DFT results

Calculations on a (1 0 0)-oriented surface of Nb9VO25 (I-4, tetragonal) with DFT-r2SCAN yield an E_ads (H2O, metal/metalloid ion site) of -0.93 eV, an E_ads (NH3, metal/metalloid ion site) of -1.19 eV and a ΔΔE_ads(H2O − NH3) at a metal/metalloid ion site of 0.26 eV.
With the study of a defect (r²SCAN+rVV10, against HSE06's band edges), we obtain for interstitial Cu in Ag2HgSnS4 (Pmn21) a defect formation energy at mid-gap under the most favorable growth conditions of 0.53 eV and an interstitial formation energy at mid-gap (elemental reference) of 0.15 eV.